crystal & space group & case & functional & remark & result \\
\hline
amorphous mixed oxide of indium, gallium and zinc in the atomic proportions 1:1:2 & - & O atom (of a hydroxyl; neighbours Zn at 1.93 Å (which has 4 O), Ga at 1.99 Å (5 O); H at 0.991 Å; 0.99 Å from the defect) at interstitial H (charge -1; as a hydroxyl; nearest metals Zn at 2.3 Å, Zn at 2.3 Å, Ga at 2.5 Å, Ga at 2.8 Å and In at 3.0 Å) & r2SCAN ΔSCF & a learned potential made the glass; metals trap two of the electrons, and in HSE06 such forms are almost never as stable as charge +1; without the cell's charged background, about 0.2 eV higher per unit of positive charge & O 1s core-level shift (CLS) from the mean O binding energy in the pristine film 0.44 eV \\
α-Al2O3 & R-3c & vacancy of O next to interstitial H, charge +1, atom: O with 4 Al at 1.87 to 1.96 Å, 2.5 Å from the defect & r2SCAN ΔSCF & such values missed their lab check; the H fills the vacancy & binding-energy shift of the O 1s photoemission peak from its position in the defect-free material 0.59 eV; initial-state term of ΔE$_{B}$(O 1s) (defective minus perfect crystal) 0.71 eV; final-state contribution to the O 1s core-level shift relative to the perfect crystal -0.12 eV \\
distorted form of the adsorbate-free c-TaN(100) surface & - & O atom (bonded to C, and to Ta of the surface; O-C 1.20 Å, O-surface Ta 2.27 Å; one of 2 alike) of intact adsorbed Mo(CO)6, surface coverage 0.65 nm⁻² & RPBE ΔSCF on r2SCAN+rVV10 geometries & not checked against measurements; the thin slab distorts; the surface is metastable, as it has a lower form; the slab is probably too thin, so it may be 0.4 eV off & chemical shift ΔE$_{b}$ of the O 1s photoelectron line against C-bonded O in Mo hexacarbonyl vapour, on adding the substrate's work function before adsorption -3.66 eV \\
zircon (ZrSiO$_{4}$) & - & ($\mathrm{V_{O}}$–$\mathrm{V_{Zr}}$) defect complex, charge -2, atom: O with 2 Si at 1.65 to 1.76 Å and 1 Zr at 2.35 Å, 4.2 Å from the defect & PBEsol ΔSCF on r2SCAN geometries & such values missed their lab check & binding-energy shift of the O 1s photoemission peak from its position in the defect-free material 0.92 eV \\
silylated SiO$_{2}$ (α-cristobalite, (101) face) with 2.4 –OSi(CH₃)₃ and 2.4 residual OH per nm² & - & O atom (in CH2O2; bonded to C, and to Si of the surface; accepting an H bond from O) of reacted HCOOH (turned into C2H5O2 (with CH3 from the slab, on Si)), surface coverage 0.61 nm⁻² & PBEsol ΔSCF on r2SCAN+rVV10 geometries & not checked against measurements; one of several forms of this termination; other products may be lower & ΔE$_{B}$(O 1s) relative to C-bonded O in HCOOH gas -1.90 eV \\
anatase titania & - & ($\mathrm{Mg_{Ti}}$–$\mathrm{H_{i}}$) defect complex, charge -1, atom: O with 1 H at 0.98 Å, 2 Ti at 2.07 to 2.08 Å and 1 Mg at 2.13 Å, 1.0 Å from the defect & r2SCAN ΔSCF & such values missed their lab check & binding-energy shift of the O 1s photoemission peak from its position in the defect-free material 1.47 eV; initial-state term of ΔE$_{B}$(O 1s) (defective minus perfect crystal) 0.32 eV; final-state contribution to the O 1s core-level shift relative to the perfect crystal 1.15 eV \\
beta-Ga$_{2}$O$_{3}$ (010) (clean surface) & - & O atom (in C5HF6O2; bonded to C, and to Ga of the surface) of reacted hexafluoroacetylacetone (enol) (split into C5HF6O2 (on Ga and O) and H (on O)), surface coverage 0.73 nm⁻² & PBEsol ΔSCF on r2SCAN+rVV10 geometries & not checked against measurements; the surface is metastable, as it has a lower form; other products may be lower & core-level O 1s binding-energy shift (relative to O bonded to C in gaseous Hhfac) -1.46 eV \\
a-Ga-Zn-O (cation ratio Ga:Zn = 1:5) & - & O atom (neighbours Zn at 1.92 Å (which has 4 O), Zn at 1.97 Å (4 O), Ga at 1.99 Å (5 O), Zn at 2.08 Å (4 O)), non-defective cell, melt-quench realization 1 & LAK ΔSCF on r2SCAN geometries & not checked against measurements; a learned potential made the glass & O 1s core-level shift (CLS) from the mean O binding energy in the pristine film -0.19 eV \\
cubic yttrium(III) oxide & - & $\mathrm{Al_{Y}}$, charge 0, on the Y site with 6 O at 2.25 to 2.33 Å, atom: O with 1 Al at 1.85 Å and 3 Y at 2.36 to 2.40 Å, 1.8 Å from the defect & PBEsol ΔSCF on r2SCAN geometries & such values missed their lab check & binding-energy shift of the O 1s photoemission peak from its position in the defect-free material 0.31 eV \\
amorphous-phase InGaZnO$_{4}$ & - & O atom (neighbours Ga at 1.81 Å (which has 4 O), Ga at 1.86 Å (4 O), In at 2.23 Å (6 O); 2.62 Å from the defect) at an O vacancy (charge +2; the missing O was bonded to 1 In, 1 Ga and 2 Zn; nearest metals Zn at 1.9 Å, Ga at 2.1 Å, Zn at 2.5 Å, In at 3.0 Å and Ga at 3.1 Å) & LAK ΔSCF on r2SCAN geometries & not checked against measurements; a learned potential made the glass; without the cell's charged background, about 0.2 eV higher per unit of positive charge & O 1s core-level shift (CLS) from the mean O binding energy in the pristine film 0.58 eV \\
monoclinic zirconium oxide & P2$_{1}$/c, #14 & ($\mathrm{C_{O}}$–$\mathrm{V_{O}}$) defect complex, charge -2, on the O site with 4 Zr at 2.15 to 2.27 Å, atom: O with 3 Zr at 2.00 to 2.18 Å, 2.6 Å from the defect & PBEsol ΔSCF on r2SCAN geometries & such values missed their lab check & O 1s XPS chemical shift vs. the equivalent site in the defect-free crystal -0.63 eV; O 1s core-level binding energy shift relative to the average over O sites in the perfect crystal -0.85 eV \\
o-Hf$_{0.5}$Zr$_{0.5}$O$_{2}$(100) on a-SiO$_{2}$ & - & O atom (bonded to 3 Si at 1.75 to 1.82 Å; 4.5 Å from the defect's centre; 5.1 Å into the amorphous SiO2 from the interface) at an O vacancy (charge +2; 3.3 Å into the amorphous SiO2 from the interface) in a stack & r2SCAN ΔSCF on HSE06 geometries & atoms' shifts narrowly missed their lab check; one small model of the interface; the alloy is an ordered stand-in & O 1s core-level shift (CLS) referenced to the same atom in the defect-free cell 2.95 eV \\
HfO2/SiO2 on Si(001) (model 2) & - & O atom (bonded to 1 Si at 1.63 Å and 2 Hf at 2.19 to 2.21 Å; 0.1 Å into the amorphous HfO2 from the SiO2/HfO2 interface nearest the channel's upper face) in a stack & r2SCAN ΔSCF on HSE06 geometries & atoms' shifts narrowly missed their lab check; one small model of the interface; includes this model's interface dipole & O 1s core-level shift relative to the mean binding energy inside the amorphous SiO$_{2}$ on the channel's top face -0.50 eV \\
amorphous mixed oxide of indium, gallium and zinc in the atomic proportions 1:2:1 & - & O atom (neighbours In at 2.05 Å (which has 6 O), In at 2.10 Å (5 O), In at 2.19 Å (6 O), In at 2.28 Å (5 O)), non-defective cell, melt-quench realization 3 & HSE06 ΔSCF on r2SCAN geometries & not checked against measurements; a learned potential made the glass & O 1s core-level shift (CLS) from the mean O binding energy in the pristine film -0.20 eV \\
bare NiSi(010), in the setting Pnma, whose b is the shortest axis & - & O atom (bonded to C, and to Si of the surface) of intact adsorbed HCOOH, coverage 0.89 per nm² & PBEsol ΔSCF on r2SCAN+rVV10 geometries & not checked against measurements; the thin slab distorts; the surface is metastable, as it has a lower form & O 1s core-level shift (CLS) from O bound to C in gas-phase HCOOH after conversion to the vacuum scale by adding the adsorbate-free surface's work function -2.41 eV \\
amorphous In-Ga-Zn oxide (In:Ga:Zn = 3:1:2) & - & O atom (of those within 4 Å) whose 1s level changes most at an O vacancy (charge +2) & r2SCAN ΔSCF & not checked against measurements; a learned potential made the glass; without the cell's charged background, about 0.2 eV higher per unit of positive charge; some sites include a lasting rearrangement of the glass & O 1s XPS binding-energy shift from the element's average in the defect-free film (mean over the 3 sites with a bonding environment of 1 In, 1 Ga and 1 Zn) 0.35 eV \\
cubic indium sesquioxide & - & $\mathrm{Ag_{In}}$, charge 0, on the In site with 6 O at 2.13 to 2.23 Å, atom: O with 3 In at 2.06 to 2.13 Å and 1 Ag at 2.53 Å, 2.5 Å from the defect & PBEsol ΔSCF on r2SCAN geometries & such values missed their lab check & binding-energy shift of the O 1s photoemission peak from its position in the defect-free material -0.58 eV \\
bilayer of a-Al$_{2}$O$_{3}$ on top of a-SiO$_{2}$ & - & O atom (bonded to 1 Si at 1.65 Å and 2 Al at 1.79 to 1.80 Å; 1.6 Å into the amorphous Al2O3 from the interface) in a stack & HSE06 ΔSCF & atoms' shifts narrowly missed their lab check; one small model of the interface & O 1s XPS peak shift towards higher binding energy from the average position inside the amorphous Al$_{2}$O$_{3}$ 1.32 eV \\
amorphous mixed oxide of indium, gallium and zinc in the atomic proportions 2:1:3 & - & O atom (neighbours Ga at 1.88 Å (which has 4 O), Zn at 1.98 Å (4 O), Zn at 2.12 Å (3 O), In at 2.29 Å (6 O); 2.55 Å from the defect) at an O vacancy holding two H (charge 0; as two H on metals; the missing O was bonded to 1 In, 1 Ga and 2 Zn; nearest metals Ga at 1.9 Å, Zn at 2.1 Å, Zn at 2.1 Å, In at 2.4 Å and Zn at 3.3 Å) & HSE06 ΔSCF on r2SCAN geometries & not checked against measurements; a learned potential made the glass & O 1s core-level shift (CLS) from the mean O binding energy in the pristine film 0.38 eV \\
amorphous mixed oxide of indium, gallium and zinc in the atomic proportions 4:2:3 & - & O atom (of those within 4 Å) whose 1s level changes most at an O vacancy holding one H (charge -1; with two electrons trapped on metals) & r2SCAN ΔSCF & not checked against measurements; a learned potential made the glass; without the cell's charged background, about 0.2 eV higher per unit of positive charge; most sites may ionize in a larger cell; some sites include a lasting rearrangement of the glass; most sites are probably less stable than at charge +1 & site-averaged O 1s CLS (15 sites, site BE minus mean O BE in the defect-free film) -0.56 eV; O 1s core-level binding energy shift relative to the O average in the defect-free film (minimum over 15 sites) -1.69 eV; maximum ΔE$_{B}$(O 1s) over 15 sites, referenced to the mean for O in the defect-free film 0.60 eV \\
Al$_{2}$O$_{3}$-covered Si(001) & - & O atom (bonded to 2 Si at 1.65 to 1.66 Å with an angle of 148°; 0.2 Å into the Si from the interface) in a stack & PBEsol ΔSCF on HSE06 geometries & atoms' shifts narrowly missed their lab check; one small model of the interface; includes this model's interface dipole & O 1s XPS peak shift towards higher binding energy from the average position inside the amorphous Al$_{2}$O$_{3}$ -0.31 eV; initial-state component of the oxygen 1s chemical shift from the mean peak position inside the amorphous Al$_{2}$O$_{3}$ 0.54 eV; total minus initial-state O 1s core-level shift (both relative to the mean line inside the amorphous Al$_{2}$O$_{3}$) -0.85 eV \\
amorphous Al2O3 on amorphous In3GaZn2O8 & - & O atom (bonded to 3 Al at 1.76 to 1.79 Å; 1.4 Å into the amorphous Al2O3 from the interface) in a stack & PBEsol ΔSCF on HSE06 geometries & atoms' shifts narrowly missed their lab check; one small model of the interface; includes this model's interface dipole & O 1s XPS peak shift towards higher binding energy from the average position inside the amorphous In$_{3}$GaZn$_{2}$O$_{8}$ 1.54 eV; initial-state component of the oxygen 1s chemical shift from the mean peak position inside the amorphous In$_{3}$GaZn$_{2}$O$_{8}$ 0.02 eV; total minus initial-state O 1s core-level shift (both relative to the mean line inside the amorphous In$_{3}$GaZn$_{2}$O$_{8}$) 1.52 eV \\
SiO$_{2}$/Si(001) (model 2) & - & O atom (bonded to 2 Si at 1.59 to 1.60 Å with an angle of 168°; 1.5 Å from the defect's centre; 0.3 Å into the amorphous SiO2 from the interface) at a regular Si-Si bond with added H and Cl (charge 0; 1.0 Å into the Si from the interface) in a stack & r2SCAN ΔSCF on HSE06 geometries & atoms' shifts narrowly missed their lab check; one small model of the interface & O 1s core-level shift (CLS) referenced to the same atom in the defect-free cell 0.43 eV \\
wurtzite zinc(II) oxide & - & ($\mathrm{S_{O}}$–$\mathrm{Sn_{Zn}}$) defect complex, charge +2, atom: O with 1 Sn at 2.01 Å and 3 Zn at 2.03 to 2.07 Å, 2.0 Å from the defect & PBEsol ΔSCF on r2SCAN geometries & such values missed their lab check & binding-energy shift of the O 1s photoemission peak from its position in the defect-free material 1.21 eV \\
a-In-Zn-O (cation ratio In:Zn = 1:3) & - & O atom (of a hydroxyl; neighbours Zn at 1.98 Å (which has 4 O), In at 2.17 Å (5 O), Zn at 2.33 Å (5 O); H at 0.996 Å; 1.0 Å from the defect) at interstitial H (charge +1; as a hydroxyl; nearest metals Zn at 2.5 Å, In at 2.6 Å, Zn at 2.6 Å, Zn at 2.6 Å and Zn at 2.6 Å) & r2SCAN ΔSCF & a learned potential made the glass; without the cell's charged background, about 0.2 eV higher per unit of positive charge & O 1s core-level shift (CLS) from the mean O binding energy in the pristine film 1.74 eV \\
amorphous In-Ga-Zn oxide (In:Ga:Zn = 2:1:1) & - & O atom (of a hydroxyl; neighbours In at 2.14 Å (which has 5 O), In at 2.35 Å (6 O), In at 2.41 Å (6 O); H at 0.976 Å; 0.98 Å from the defect) at interstitial H (charge -1; as a hydroxyl; nearest metals In at 2.4 Å, In at 2.6 Å, Zn at 2.6 Å, In at 2.6 Å and In at 3.3 Å) & LAK ΔSCF on r2SCAN geometries & a learned potential made the glass; it may ionize in a larger cell; metals trap two of the electrons, and in HSE06 such forms are almost never as stable as charge +1; without the cell's charged background, about 0.2 eV higher per unit of positive charge & O 1s core-level shift (CLS) from the mean O binding energy in the pristine film 0.88 eV \\
amorphous mixed oxide of indium, gallium and zinc in the atomic proportions 5:1:6 & - & O atom (of those within 4 Å) whose 1s level changes most at an O vacancy (charge 0) & LAK ΔSCF on r2SCAN geometries & not checked against measurements; a learned potential made the glass; some sites may ionize in a larger cell; some sites include a lasting rearrangement of the glass & site-averaged O 1s CLS (15 sites, site BE minus mean O BE in the defect-free film) 0.06 eV; O 1s core-level binding energy shift relative to the O average in the defect-free film (minimum over 15 sites) -1.30 eV; maximum ΔE$_{B}$(O 1s) over 15 sites, referenced to the mean for O in the defect-free film 0.85 eV; intersite spread in the chemical shift of the O 1s photoelectron binding energy (1σ, 15 sites) 0.51 eV \\
a-In-Zn-O (cation ratio In:Zn = 1:1) & - & O atom (of a hydroxyl; neighbours In at 2.12 Å (which has 5 O), In at 2.18 Å (5 O); H at 0.978 Å; 0.98 Å from the defect) at an O vacancy holding two H (charge +2; as one H on metal and a hydroxyl; the missing O was bonded to 3 In and 1 Zn; nearest metals Zn at 1.9 Å, In at 2.2 Å, In at 2.2 Å, In at 2.7 Å and Zn at 3.3 Å) & r2SCAN ΔSCF & a learned potential made the glass; the structure isn't a minimum in HSE06; without the cell's charged background, about 0.2 eV higher per unit of positive charge & O 1s core-level shift (CLS) from the mean O binding energy in the pristine film 1.31 eV \\
amorphous mixed oxide of indium, gallium and zinc in the atomic proportions 1:4:1 & - & hydroxyl's O at interstitial H (charge -1; with two electrons trapped on metals) & r2SCAN ΔSCF & a learned potential made the glass; without the cell's charged background, about 0.2 eV higher per unit of positive charge; some sites may ionize in a larger cell; some sites include a lasting rearrangement of the glass; most sites are probably less stable than at charge +1 & site-averaged O 1s CLS (8 sites, site BE minus mean O BE in the defect-free film) 0.97 eV; O 1s core-level binding energy shift relative to the O average in the defect-free film (minimum over 8 sites) -0.06 eV; maximum ΔE$_{B}$(O 1s) over 8 sites, referenced to the mean for O in the defect-free film 1.38 eV \\
a-Ga-Zn-O (cation ratio Ga:Zn = 2:1) & - & O atom (neighbours Ga at 1.79 Å (which has 4 O), Ga at 1.82 Å (5 O); 3.53 Å from the defect) at an O vacancy holding one H (charge -1; as H on metal; the missing O was bonded to 2 Ga and 2 Zn; nearest metals Ga at 1.1 Å, Ga at 1.7 Å, Zn at 2.5 Å, Ga at 3.2 Å and Zn at 3.4 Å) & HSE06 ΔSCF on r2SCAN geometries & not checked against measurements; a learned potential made the glass; metals trap two of the electrons, and in HSE06 such forms are almost never as stable as charge +1; includes a lasting rearrangement of the glass; without the cell's charged background, about 0.2 eV higher per unit of positive charge & O 1s core-level shift (CLS) from the mean O binding energy in the pristine film -1.03 eV \\
amorphous mixed oxide of indium, gallium and zinc in the atomic proportions 3:2:1 & - & O atom (neighbours Zn at 1.99 Å (which has 4 O), In at 2.16 Å (5 O), In at 2.17 Å (6 O), In at 2.46 Å (3 O); 2.4 Å from the defect) at an O vacancy (charge 0; the missing O was bonded to 3 In and 1 Ga; nearest metals In at 1.4 Å, Ga at 2.1 Å, In at 2.3 Å, In at 2.6 Å and Zn at 3.3 Å) & HSE06 ΔSCF on r2SCAN geometries & not checked against measurements; a learned potential made the glass; it may ionize in a larger cell & O 1s core-level shift (CLS) from the mean O binding energy in the pristine film 0.02 eV \\
amorphous Ga-Zn oxide (Ga:Zn = 1:1) & - & O atom (of a hydroxyl; neighbours Ga at 1.87 Å (which has 4 O), Ga at 2.06 Å (5 O); H at 0.972 Å; 0.97 Å from the defect) at interstitial H (charge +1; as a hydroxyl; nearest metals Ga at 2.4 Å, Ga at 2.4 Å, Ga at 2.9 Å, Ga at 3.1 Å and Ga at 3.7 Å) & r2SCAN ΔSCF & a learned potential made the glass; without the cell's charged background, about 0.2 eV higher per unit of positive charge & O 1s core-level shift (CLS) from the mean O binding energy in the pristine film 1.74 eV \\